Computed values

rhombohedral GaAl₅P₆ [R3], neutral Al vacancy (V(Al)) (site 2 of 3), 48-atom cell
functional: HSE
calculated widest gap in the density of states around EF: 1.493 eV
calculated HOMO-LUMO energy gap ΔEHL: 0.807 eV
total spin magnetic moment of the cell: 3 Bohr magnetons
largest local spin magnetic moment μ_spin: 0.372 Bohr magnetons

monoclinic Zn₂Sn₂PBiSb₂ [C2]
functional: r²SCAN
remark: doubtful: it includes the strain energy of another functional's geometry
ΔHf: -0.10 eV per atom

MgPd4As2 [P1], neutral As-on-Mg antisite (12-fold site), 28-atom cell
functional: r²SCAN
near-Fermi-level density of states (DOS, window half-width ≈ 0.4 eV): 0.391 states/eV per atom

Ba4AgIn [P4/mmm]
functional: GGA-PBEsol
lowest Γ-point phonon frequency excluding acoustic modes (imaginary reported as negative): 22.80 cm^-1